| Formula | System | Functional | Remark | Transition-state W–N distance (reacting atoms) [angstrom] | Transition-state Cl–Al distance (reacting atoms) [angstrom] | Transition-state W–Cl distance (reacting atoms) [angstrom] | Transition-state N–Al distance (reacting atoms) [angstrom] |
|---|---|---|---|---|---|---|---|
| amorphous Al2O3 with 7.2 OH per nm² | reaction [C6H6N]* + WCl5 → Cl* + [C6H6N]WCl4 at a full inhibitor layer of aniline (bound by aniline + OH* → C6H6N* + H2O; 4.5 per nm²), 1.11 nm² cell | r2SCAN+rVV10 | one patch of a glass that a learned potential made; the slab has a lower form | 2.16 | 2.54 | 3.23 | 2.19 |